alpha-titanium aluminum carbide 312 | DFT (PBE) | D_calc 4.218 g/cm^3 | avg. NN distance rNN 2.235 Å | cell length a 3.079 Å | unit-cell edge length c 18.66 Å | average first-shell bond length around the Ti site 2.138 Å; vs observed: density = 4.21 g/cm³, a = 3.07, c = 18.57 Å (MAX phase)
titanium monophosphide (P6₃/mmc, #194) | DFT (PBE) | D_calc 4.223 g/cm^3 | avg. NN distance rNN 2.465 Å | cell length a 3.496 Å | unit-cell edge length c 11.71 Å | average distance from the P site to its 6 nearest neighbors 2.495 Å; vs observed: density = 4.08 g/cm³ (hexagonal, 298 K), a = 3.499, c = 11.703 Å (TiP type, hexagonal)
LiSbTe₂ (Pmma, #51) | DFT (PBEsol) | D_calc 5.813 g/cm^3 | avg. NN distance rNN 2.983 Å
HfGe₂SiO₈ (Pm, #6) | DFT (PBEsol) | D_calc 6.796 g/cm^3 | avg. NN distance rNN 1.870 Å | cell length a 4.465 Å | b 2.919 Å | unit-cell edge length c 8.996 Å | angle between the a and c axes of the conventional cell 90.58 deg
Al₂CoNi (P4/mmm, #123) | DFT (PBEsol) | D_calc 6.195 g/cm^3 | avg. NN distance rNN 2.457 Å | cell length a 2.828 Å | unit-cell edge length c 5.752 Å | average distance from the Ni site to its 8 nearest neighbors 2.475 Å
Sc2O3 (C2/m) | r2SCAN meta-GGA | D_calc 3.809 g/cm^3 | avg. NN distance rNN 2.032 Å | cell length a 11.82 Å | b 3.152 Å | unit-cell edge length c 6.755 Å | angle between the a and c axes of the conventional cell 107.2 deg; vs observed: Sc2O3 (Ia-3): density = 3.864 g/cm³ (powder, given as specific gravity)
PbSnO2Se (I4mm) | DFT (PBEsol) | D_calc 8.291 g/cm^3 | avg. NN distance rNN 2.382 Å | cell length a 3.726 Å | unit-cell edge length c 12.60 Å | average distance from the Se site to its 12 nearest neighbors 3.271 Å
SbF3 (Pnma) | DFT (PBEsol) | D_calc 4.868 g/cm^3 | avg. NN distance rNN 2.011 Å | cell length a 7.820 Å | b 7.265 Å | unit-cell edge length c 4.294 Å | average distance from the Sb site to its 9 nearest neighbors 2.572 Å; vs observed: SbF3 (Ama2): density = 4.38 g/cm³
Cr₄NbTa (F-43m, #216), ε_biax = -2% in the (001) plane | DFT (PBEsol) | D_calc 10.09 g/cm^3 | avg. NN distance rNN 2.517 Å | minimum first-shell distance around Nb 2.798 Å | maximum distance from Nb to its first-shell neighbors 2.955 Å | εzz (z normal to the (001) plane) 2.388 %
body-centered cubic ruthenium metal | DFT (PBE) | D_calc 11.80 g/cm^3 | avg. NN distance rNN 2.644 Å | cell length a 3.053 Å | average distance from the Ru site to its 8 nearest neighbors 2.644 Å; vs observed: Ru (hexagonal close packed, P63/mmc): density = 12.2 g/cm³
Hg4BeTe5 (Imm2) | DFT-LDA | D_calc 7.808 g/cm^3 | avg. NN distance rNN 2.643 Å | cell length a 4.427 Å | b 22.16 Å | unit-cell edge length c 6.285 Å | average distance from the Be site to its 4 nearest neighbors 2.471 Å
MgCaS₂ (Imma, #74) | DFT (PBEsol) | D_calc 2.678 g/cm^3 | avg. NN distance rNN 2.673 Å | cell length a 7.672 Å | b 10.84 Å | unit-cell edge length c 7.665 Å